Calculated properties

- rhombohedral PbSnSeTe (#160), -2.4% (0001) biaxial strain: PET-OMat-S (machine-learned potential) volume per atom 31.1 Å³/atom
- In4YSc3N8 (P3m1), -2% biaxial strain in the (11-20) plane: DFT-PBEsol (remark: doubtful) m_h* (harmonic average over directions) 3.368 m_0
- V₂MoO₈, atomically thin sheet, uniaxial strain ε_xx = -0.5%, x ∥ shortest lattice vector: DFT (r2SCAN) a-axis lattice constant 3.591 angstrom, b-axis lattice constant 18.59 angstrom, mean nearest-neighbor separation 1.708 angstrom, geometric thickness (center to center of the outermost atoms) 4.255 angstrom, shortest bond length from O to its first coordination sphere 1.561 angstrom, maximum distance from O to its first-shell neighbors 1.982 angstrom
- rhombohedral BaSrZr₂O₆ (#160): DFT-PBEsol m_h* (harmonic average over directions) 1.248 m_0